[optB88-vdW//rev-vdW-DF2] transfer of one hydrogen atom from SiH₃CH₃* to the surface, leaving SiH₂CH₃*, on CoSi(100) (Co/Si-terminated, 6.8 preadsorbed CH₃/nm²), A = 1.17 nm² (remark: not checked against measurements; the layer rearranges into a higher form than its reference, and a lower one may exist): reaction energy with each species adsorbed separately = -0.14 eV
[LAK on r2SCAN geometries] amorphous oxide with a metal composition of In:Ga:Zn = 1:1:2, O atom (bonded to 1 In, 1 Ga and 1 Zn; 2.79 Å from the defect) at an O vacancy with one H 2.1 Å away (charge -1; as H on metal; the missing O was bonded to 2 Ga and 1 Zn; the metals nearest to the vacant site are Ga at 1.4 Å, Ga at 1.4 Å, Zn at 2.1 Å, In at 3.1 Å and Zn at 3.1 Å) (remark: such values missed their lab check; a learned potential made the glass; metals trap two of the electrons, and in HSE06 such forms are almost never as stable as charge +1): C_Q(¹⁷O) = 4.85 MHz
[DFT-r2SCAN] amorphous Ga-Zn oxide (Ga:Zn = 1:2), O atom (bonded to 1 Ga and 3 Zn; 3.98 Å from the defect) at an O vacancy holding one H (charge -1; as H on metal; the missing O was bonded to 1 Ga and 3 Zn; nearest metals Ga at 1.7 Å, Zn at 1.9 Å, Zn at 2.1 Å, Zn at 2.3 Å and Ga at 3.5 Å) (remark: such values missed their lab check; a learned potential made the glass; metals trap two of the electrons, and in HSE06 such forms are almost never as stable as charge +1): C_Q(¹⁷O) = -2.71 MHz, electric-field-gradient (EFG) asymmetry η = 0.25
[DFT-HSE06] monoclinic hafnia, complex of C replacing O and Mg replacing Hf (CO–MgHf), charge +1, spin 1/2, on the O site with 3 Hf at a mean 2.08 Å, about C1 symmetry, nucleus: O with 1 C at 1.41 Å, 2 Hf at 2.22 to 2.42 Å and 1 Mg at 2.34 Å, 1.41 Å from the atom with the most spin: smallest-magnitude principal value of the ¹⁷O hyperfine tensor = 0.03 MHz, oxygen-17 hyperfine interaction tensor eigenvalue with the middle absolute value = -1.05 MHz, largest-magnitude principal value of the ¹⁷O hyperfine tensor = -63.7 MHz, core-polarisation term of the isotropic ¹⁷O HFCC = 16.3 MHz